GGA-PBEsol predicts that trigonal Ta2V4C3 (P3m1) has a shear modulus (Hill average) of 119.8 GPa, a Young's modulus (Hill average) of 308.6 GPa, an elastic constant C11 of 471.1 GPa, an elastic constant C12 of 145.9 GPa, an elastic constant C13 of 119.7 GPa and an elastic constant C33 of 472.2 GPa. GGA-PBEsol predicts that Rb2K2HgP2 (R-3m) (remark: without LO-TO splitting) has a top optical phonon of 327 cm⁻¹. GGA-PBEsol gives rhombohedral In4GaN3As2 (R3m) a calculated band gap of 0.0 eV. rev-vdW-DF2 predicts that tetragonal KH4WNS4 (I-4) (remark: doubtful) has a hole mass (harmonic mean over directions) of 2.434 m_e. LDA predicts that cubic AgSnSb (F-43m) (+2.25% uniaxial strain along [001], other dimensions held) has an energy relative to the unstrained cell of 3.383 meV/atom and a uniaxial stress, positive in tension of 2.044 GPa. LDA predicts that tetragonal Cs2SnCl3I (I4mm) has an elastic constant C13 of 8.26 GPa, an elastic constant C33 of 35.20 GPa, an elastic constant C44 of 1.27 GPa and a Poisson's ratio (Hill average) of 0.366. SCAN predicts that Mo3RhAl4 (Cmmm) has a calculated band gap of 0.0 eV. GGA-PBEsol predicts that tetragonal BaCaIn2Al2Te8 (P422) (-2% biaxial strain in the (001) plane) has a lowest optical phonon at the zone centre (negative if imaginary) of 38.70 cm⁻¹.